Computed values

When Sn on Zn's site with added H near the interface of amorphous Al2O3 on ZnO(11-20) (within ZnO, 2.3 Å from interface no. 1) is calculated with HISS (remark: one site in one model; the same calculation in HSE06 missed its lab check), the transition level above valence band of ZnO (+3/+1) is 2.87 eV.